crystal, symmetry, case, theory, remark, result
Be12Au, I4/mmm, "neutral H interstitial, 52-atom cell", v2-sregTM, -, average DOS within approximately ±0.4 eV of the Fermi level 0.227 states/eV per atom
ScVF6, "Fm-3m, #225", "neutral Sc-on-vanadium antisite defect, 32-site supercell", r2SCAN meta-GGA, "doubtful: the cells may be in different spin or electronic states, so their differences needn't come from the stated change", average DOS within approximately ±0.4 eV of the Fermi level 0.306 states/eV per atom
PdSn5, "Fmmm, #69", "Au replacing Pd, 1/4 substitution", BEEF-vdW, -, average DOS within approximately ±0.4 eV of the Fermi level 0.460 states/eV per atom
Ta2NbW4, Cm, "neutral W-on-Ta antisite (14-fold site), 28-atom cell", r2SCAN meta-GGA, -, average DOS within approximately ±0.4 eV of the Fermi level 0.592 states/eV per atom
2H-NbS2, -, -, DFT-LDA, -, average DOS within approximately ±0.4 eV of the Fermi level 0.719 states/eV per atom
Ta2Nb3Fe, "Cm, #8", -, HSE12s, -, average DOS within approximately ±0.4 eV of the Fermi level 0.842 states/eV per atom; spin polarization around the Fermi energy -3.83 %; largest local spin magnetic moment μ_spin 3.429 μB
PuAl3, "R-3m, #166", "In replacing Al (site 1 of 2), 3.7% In-doped", r2SCAN meta-GGA, not the ground state, average DOS within approximately ±0.4 eV of the Fermi level 0.790 states/eV per atom; spin polarization around the Fermi energy 49.92 %; net spin magnetic moment per cell 48.09 μB; largest local spin magnetic moment μ_spin 4.831 μB
ZnNi2Se4, "I4_1/amd, #141", "Al replacing Zn, 1/4 substitution", DFT (PBEsol), -, average DOS within approximately ±0.4 eV of the Fermi level 0.601 states/eV per atom